{"compound": "a-Zr0.48La0.26Si0.14Ti0.12O1.87", "method": "r²SCAN+rVV10", "remark": "a learned potential made the glass; this method failed its lab check; its conductivities tend to be low", "thermal conductivity at room temperature from Allen-Feldman theory [W m-1 K-1]": 0.831, "thermal diffusivity coefficient at room temperature [mm²/s]": 0.358}
{"compound": "a-Si0.9Mg0.1OxNy (N/(N+O) = 0.25)", "method": "r²SCAN+rVV10", "remark": "a learned potential made the glass", "constant-volume specific heat (harmonic approximation, 500 K) [kJ/(kg K)]": 0.975, "constant-volume specific heat (harmonic approximation, 600 K) [kJ/(kg K)]": 1.04}
{"compound": "a-Ge21Si40Te39", "method": "r²SCAN+rVV10", "remark": "a learned potential made the glass", "density [g/cm^3]": 4.40}
{"compound": "amorphous B41Si40Ti19 oxide", "method": "r²SCAN+rVV10", "remark": "a learned potential made the glass", "constant-volume specific heat (harmonic approximation, 100 K) [kJ/(kg K)]": 0.292, "constant-volume specific heat (harmonic approximation, 150 K) [kJ/(kg K)]": 0.438, "constant-volume specific heat (harmonic approximation, 200 K) [kJ/(kg K)]": 0.562, "constant-volume specific heat (harmonic approximation, 250 K) [kJ/(kg K)]": 0.668, "constant-volume specific heat (harmonic approximation, 300 K) [kJ/(kg K)]": 0.759, "constant-volume specific heat (harmonic approximation, 400 K) [kJ/(kg K)]": 0.900}